{"formula": "Zn₃As₂ (zinc arsenide)", "sg": "P4₂/nmc", "xc": "HSE06+D3", "formation enthalpy [eV atom⁻¹]": -0.17, "experiment": "formation enthalpy = -136 kJ/mol"}